Simulation summary

Ca4AuSnN2 in Amm2, (110) surface, 5.7 Å film | PBEsol | surface energy 0.84 J/m2
Sr$_{2}$Pd$_{2}$Ag in P4/mbm, (100) surface, 18.5 Å slab | HSE06 (remark: doubtful: it includes the strain energy of another functional's geometry) | surface energy 0.68 J/m2